## 4H-SiC(000-1), with one H on each top C atom, etch step (*Si)3CH + F(g) → (*Si)3C• + HF(g) (F• taking H), 0.98 nm² cell
HSE06-D3(BJ)//r2SCAN+rVV10 results
remark: not checked against measurements; its electronic state is in doubt; on the hexagonally stacked one of this polytype's two terraces; the gas has taken charge in one state, which semilocal DFT tends to put too low
adsorption energy E_ads prior to reaction, with negative values for exothermic adsorption: -0.97 eV

## ZrSiO4 (I41/amd), N on O's site, net spin 2 μB at charge +3 and 1 μB at charge +2, in a metastable form at charge +2
DD-r2SCAN results
remark: one charge is never the lowest (negative U); the same atoms are lower as another defect; such values missed their lab check
classical (Franck-Condon) emission energy for radiative electron capture at charge +3: 3.22 eV
vertical photoionisation energy for electron release from charge state +2: 6.98 eV
photon energy of vertical emission on hole capture at charge +2, if radiative: 0.70 eV
vertical photoionisation energy for hole release from charge state +3: 4.46 eV

## SiF2N(CH3)2/Mo5Si3(110) (Si-terminated)
RPBE//rev-vdW-DF2 results
remark: the same calculation in rev-vdW-DF2 missed its lab check
formation energy relative to CH4(g), NH3(g), SiH4(g), HF(g) and H2(g): -0.53 eV

## O3 adsorbed on hydroxylated m-ZrO2(001), 7.5 bridging OH nm⁻², molecularly adsorbed at 0.93 per nm²
r2SCAN+rVV10 results
remark: not checked against measurements
E_ads (negative for stable adsorption): -0.64 eV

## K atom dissolved interstitially in amorphous Ni55W45, initial guess: largest voids, structure relaxed, mean across sites
PBEsol on r2SCAN geometries results
remark: the same calculation in r2SCAN missed its lab check; a learned potential made the glass; other atoms move most in some hops; single hops understate the barrier to diffusion
smallest single-jump activation barrier: 2.10 eV

## N on O's site near the interface of SiO2 on Si(001), 0.5 Å into the amorphous SiO2 from interface 2, at a site bonded to 2 Si
DFT-HSE06 results
remark: one site in one model; this method missed its lab check
energy of the 0/-1 charge transition level above the valence-band maximum of silicon: 0.11 eV
E_CBM(Si) − ε(0/-1): 1.02 eV
defect level (0/-1) above E_V of a-SiO2: 3.96 eV
energy from the 0/-1 transition level up to the amorphous SiO2 CBM: 3.51 eV

## bare Ni(111) surface, surface Ni atom (bonded to 9 Ni, and to C of the adsorbate; 0.1 Å above the adsorbate-free surface's top heavy atom) beside the adsorbed product of the step ZnEt2 → ZnEt* + Et*, adsorbed at an areal density of 1.20/nm²
r2SCAN+rVV10 results
remark: the product may have lower forms
shortest Ni–Ni bond: 2.44 Å
max. Ni-Ni bond distance: 2.49 Å
Ni(surface)-C(adsorbate) bond distance: 2.06 Å

## α-cristobalite SiO2(101) bearing 4.9 single silanol groups per nm², one impact of a neutral 50 eV Ar atom, incident along the normal, aimed at a point 0.1 Å from the highest Si atom, on a line that passes 0.87 Å from O at the top and 1.68 Å from H 0.1 Å above the top, slab at 0 K, depths below the host's highest atom, negative above it
r2SCAN molecular dynamics results
remark: one trajectory, not a mean
depth of the projectile at t = 27.4 fs: 0.18 Å
depth of the projectile at t = 37 fs: 0.44 Å
depth of the projectile at t = 65.1 fs: 0.04 Å
depth of the projectile at t = 91.9 fs: -0.52 Å
depth of the projectile at t = 133.4 fs: -1.55 Å
depth of the projectile at t = 161 fs: -2.30 Å

## pristine Ru(0001), band of the symmetric Ru-N stretch of N bonded to two C and two Ru (mixed with the motion of the slab's own bonds; one mode per cell) at the reacting site before the step SiMe3* → SiMe2* + Me* (earlier: SiMe3(NMe2) dissociates at its bond to NMe2), computational cell 1.0 nm² in area
rev-vdW-DF2 results
remark: such values missed their lab check in r2SCAN+rVV10
ν̃_harm: 299 1/cm

## clean rutile TiO2(110), ordered monolayer of the phosphonic acid C6H6F9O3P (R-PO(OH)2 → RPO3H* + H*, R = 1H,1H,2H,2H-perfluorohexyl, H* on a surface anion), molecules packed at 2.09 per nm², 2 to a cell
rev-vdW-DF2 results
remark: this kind of calculation missed its lab check; sensitive to the slab's thickness; such tilts were far too large
tail tilt ⟨θ⟩ from the surface normal: 65.5 °

## a shorted capacitor of polar (Pca21) Hf0.5Zr0.5O2 (001) between Ni(001) electrodes, 10 cation planes thick, ordered alloy, fcc Ni strained to fit the film, abrupt single-domain model, polarization counted from cubic fluorite
LDA on r2SCAN+rVV10 geometries results
remark: the same calculation in r2SCAN+rVV10 missed its lab check; includes any change in the interface's bonding
switching-induced shift of the electron injection barrier (P away from minus toward the electrode): -0.45 eV

## reaction Cu(Me-amd)* → Cu(CH3NC(CH3)NCH2)* + H* on Al-terminated θ-CuAl2(001) precovered with 6.8 CH3 per nm², 1.46 nm² cell, Me-amd: N,N'-dimethylacetamidinate
harmonic transition-state theory on optB88-vdW//rev-vdW-DF2 results
remark: the same calculation in rev-vdW-DF2 missed its lab check on clean surfaces' barriers; the surface itself rearranges; the layer rearranges into a higher form than its reference, and a lower one may exist; may be too fast, as any rise to the separated fragments isn't counted
log10(k_1/s⁻¹), forward step, T = 200 °C: -1.7
log10(k_1/s⁻¹), forward step, T = 300 °C: 0.9
log10(k_1/s⁻¹), forward step, T = 400 °C: 2.8
decadic logarithm of the reactive sticking coefficient at 300 °C in the absence of blocking by the layer: 0.0

## borosilicate glass with four B to 15 Si (modelled as Si30B8O72), reaction B-O + H2 → B-H + H-O of one molecule with one B-O bond, at one 1.37 Å bond picked for a low transition state, with the attacked B bonded to 3 O, and the leaving O to 1 B and 1 Si at an angle of 125° to the bond
transition-state theory on r2SCAN+rVV10 results
remark: not checked against measurements; the glass is a bond-switching model; the attacked bond doesn't fully break; no tunnelling or back reaction
base-10 logarithm of the ZPE-inclusive rate prefactor in s⁻¹ at 900 °C: 9.9

## polar o-phase (Pca21) Hf0.5Zr0.5O2 (010) film with 6 layers of metal ions and vacuum on both sides, polar axis c, Hf and Zr in alternate planes, 2×1 cell, bare, doped with 2 Y for Hf and 1 O vacancy per 53 Å² cell, dopants in the second cation layer
r2SCAN+rVV10 results
remark: not checked against measurements; includes a move of the O vacancy to the surface
dissolution energy of bixbyite Y2O3 with displaced host cations forming monoclinic HfO2: -0.035 eV per Y
change in vacuum-level offset upon doping (face nearer the dopants minus far face): -0.90 eV

## hydroxylated (-111) surface of monoclinic HfO2 with 2.3 terminal OH/nm² and 2.3 bridging OH/nm², band of the Ti-Cl stretch of Cl bonded to Ti (mixed with the antisymmetric Hf-O stretch of O bonded to three Hf and Ti; antisymmetric Hf-O stretch of OH bonded to two Hf; one mode per cell) at the reacting site after the step O-H* + TiCl4 → O-TiCl3* + HCl, computational cell 1.3 nm² in area
r2SCAN+rVV10 results
remark: the product may have lower forms; less sure, as it couples to atoms that were held
contrib. of named motion to band: 45 %

## the gas-phase reaction [Sr(NEt2)2]2 → 2 Sr(NEt2)2
a collision-limit estimate on ωB97M(2)//PBE0-D3(BJ) results
remark: not checked against measurements
upper-limit estimate of log10(k_∞ / s⁻¹) at T = 200 °C: -4.8
upper-limit estimate of log10(k_∞ / s⁻¹) at T = 300 °C: -0.3
upper-limit estimate of log10(k_∞ / s⁻¹) at T = 400 °C: 2.9

## Ge(111), with one H on each top Ge atom, etch step (*Ge)GeI3 + I2(g) → *GeI + GeI4(g) (I2 breaking the last Ge-Ge back bond; once the site has reacted with 2 HI), 1.25 nm² cell
r2SCAN+rVV10 results
ZPE contribution to the adsorption energy of the unreacted adsorbed state: 0.01 eV
zero-point vibrational energy correction to the overall reaction energy, separated reactants to separated products: 0.01 eV

## gaseous RhH(SiCl3)(C2H4)Cp
ωB97X-D3(BJ) results
μ: 5.40 D

## the reaction H2* → 2 H* on Mo(321) precovered with 2.4 acac per nm², 1.67 nm² cell, acac: acetylacetonate
optB88-vdW//rev-vdW-DF2 results
remark: the same calculation in rev-vdW-DF2 missed its lab check on clean surfaces' barriers; the clean surface's cell may differ in width
E_TS(covered) − E_TS(clean), both relative to the gas phase: 0.09 eV

## tetragonal N5 Ta4 (I4/m), substitutional chromium impurity at the tantalum site, chemical potentials bounded by the elemental phases or spontaneous vacancy formation, competing compounds not considered
PBEsol on r2SCAN geometries results
remark: not checked against measurements
heat of solution of bulk chromium at the Ta-rich limit: 2.08 eV
heat of solution of bulk chromium at the N-rich limit: -0.75 eV

## bare C54-TiSi2(001), surface Ti atom (bonded to 8 Si, and to S of the adsorbate; 0.1 Å below the adsorbate-free surface's top heavy atom) beside reacted SOCl2 (split into S (on Si and Ti), O (on Si and Ti) and 2 × Cl (on Ti)), coverage 0.64 per nm²
r2SCAN on r2SCAN+rVV10 geometries results
remark: the thin slab distorts; the surface is metastable, as it has a lower form; other products may be lower
atoms-in-molecules (AIM) charge on Ti in the ground state: 1.28 e
Bader charge on core-ionised Ti, counting the hole's positive charge: 0.88 e

## La-doped antipolar orthorhombic Pbca Hf0.5Zr0.5O2 with 12.5% La on the cation sites and 3.12% charge-compensating O vacancies on the O sites, epitaxially strained to the (111) plane of the polar phase at +2% biaxial strain, in its own lowest-energy orientation, single Hf14Zr14La4O62 SQS
r2SCAN+rVV10 results
effective coordination of La atoms: 7.2
average bond distance of La to its bonded neighbors: 2.446 Å
effective coordination of Hf atoms: 6.5
average bond distance of Hf to its bonded neighbors: 2.141 Å
effective coordination of Zr atoms: 6.4
average bond distance of Zr to its bonded neighbors: 2.149 Å

## Si2N2O (Cmc21), B on Si's site next to a vacancy of O, in its lowest form at each charge
DD-r2SCAN results
remark: not checked against measurements
(1-/0) level relative to the valence band maximum: 4.95 eV
∂(ε(0/-1) − E_VBM)/∂P: 6 meV/GPa
pressure coefficient of the (0/-1) transition level relative to the conduction band, as depth below the CBM: 57 meV/GPa

## HfZrO4 (Pc), Al on Zr's site next to Y on Hf's site, polar orthorhombic phase, Hf and Zr in alternate (001) planes, charge -1, spin 1/2, about C1 symmetry, nucleus: O with 1 Al at 2.00 Å, 1 Zr at 2.06 Å and 1 Hf at 2.17 Å, 2.47 Å from the atom with the most spin
DFT-HSE06 results
remark: this charge is never the stable one
a_iso(¹⁷O): -22.4 MHz
¹⁷O anisotropic HFCC A_aniso (A∥ = A_iso + 2A_aniso): -16.5 MHz
¹⁷O C_Q: -1.45 MHz
quadrupolar asymmetry parameter η_Q: 0.60
net spin within the atom's Voronoi cell: 0.096 electrons
s-orbital spin population in the atom's PAW sphere: 0.003 electrons

## amorphous ternary oxide containing indium and gallium in a mole ratio of 1 to 1, O atom (bonded to 4 In; 2.86 Å from the defect) at an O vacancy (charge 0; the missing O was bonded to 3 In and 1 Ga; nearest metals In at 1.7 Å, Ga at 1.8 Å, In at 2.2 Å, In at 2.6 Å and Ga at 3.0 Å)
DFT-r2SCAN results
remark: not checked against measurements; a learned potential made the glass; with the core hole its sign may differ
O 1s binding energy shift without final-state effects, relative to the O average in the defect-free film: -0.32 eV
O 1s binding energy shift without final-state effects, relative to the same atom in the absence of the defect: 0.04 eV

## amorphous mixed oxide of indium, gallium and zinc in the atomic proportions 1:1:4, O atom (bonded to 4 Zn; 3.53 Å from the defect) at an O vacancy holding one H (charge -1; as H on metal; the missing O was bonded to 1 Ga and 2 Zn; nearest metals Ga at 1.6 Å, Zn at 1.7 Å, Zn at 2.3 Å, Zn at 3.1 Å and Zn at 3.2 Å)
DFT-r2SCAN results
remark: such values missed their lab check; a learned potential made the glass; metals trap two of the electrons, and in HSE06 such forms are almost never as stable as charge +1
¹⁷O quadrupolar coupling constant C_Q: 0.70 MHz
η_Q: 0.84

## amorphous ternary oxide containing gallium and zinc in a mole ratio of 2 to 1, Zn atom (neighbours O at 1.94, 1.98, 2.05, 2.22 and 2.27 Å; nearest metal Ga at 3.12 Å; 3.34 Å from the defect) at an O vacancy with one H 3.6 Å away (charge 0; as H on metal; the missing O was bonded to 2 Ga and 1 Zn; the metals nearest to the vacant site are Ga at 1.6 Å, Ga at 1.8 Å, Zn at 2.1 Å, Ga at 3.2 Å and Ga at 3.3 Å)
HSE06 on r2SCAN geometries results
remark: a learned potential made the glass; this form is never the stable one in HSE06
s-orbital spin population in the atom's PAW sphere: 0.003 electrons
atomic p spin population (PAW sphere): 0.003 electrons
d-orbital spin population in the atom's PAW sphere: 0.003 electrons

## O vacancy with 2 N in place of 2 O beside it near the interface of orthorhombic HfO2(100) on amorphous SiO2, orthorhombic HfO2 side, distance to interface 1 = 0.3 Å
DFT-HSE06 results
remark: one site in one model; the defect moves or rebonds away from this site
total spin magnetisation in charge state -1: 1 μ_B
highest Hirshfeld atomic spin density, on Si, q = -1: 0.31 μ_B

## As2Se3 glass, one CO2 molecule, most stable site in a single supercell, center 2.54 Å from the nearest unperturbed host atom, shortest guest–host distance d(O–As) = 2.93 Å, static
r2SCAN+rVV10 results
remark: a learned potential made the glass
atoms-in-molecules (AIM) net molecular charge: -0.10 e
maximum bond length in the molecule: 1.169 Å
maximum displacement magnitude among the glass matrix atoms: 0.72 Å
strain energy stored in the glass: 0.11 eV

## bare MgO(100), surface O atom (bonded to 5 Mg, and to Ti of the adsorbate; 0.2 Å above the adsorbate-free surface's top heavy atom) beside intact adsorbed Ti(OiPr)4, coverage 0.57 per nm²
r2SCAN ΔSCF on r2SCAN+rVV10 geometries results
remark: its lab check passed, but had no case like this
E_B(O 1s) (adsorbate-free surface E_vac = 0, calibrated to one experimental line): 535.24 eV
O 1s core-level shift with respect to the substrate line: 1.37 eV
O 1s XPS shift due to initial-state effects, measured from the substrate's own peak: 2.01 eV
ΔBE_final(O 1s) vs. substrate peak: -0.64 eV

## the transition state of the gas-phase protolysis BBr3 + CH3CH2OH → BBr2OCH2CH3 + HBr, singlet path
ωB97X-D3(BJ) results
forming H–Br bond length: 1.73 Å
Mayer bond order of the forming H-Br bond: 0.51

## the gas-phase dissociative ionization e⁻ + NbCl4(OSiMe3) → NbCl3(OSiMe3)⁺ + Cl + 2 e⁻
B2GP-PLYP-D3(BJ)//ωB97X-D3(BJ) results
remark: not checked against measurements
reaction threshold energy from thermochemistry at 0 K: 9.94 eV